Calculated properties

a (110)-oriented Ru2CoNi surface (space group Pmmm) (slab thickness = 4.2 Å) was studied in DFT-PBEsol (remark: doubtful), where its net moment equals 0.24 μB/atom.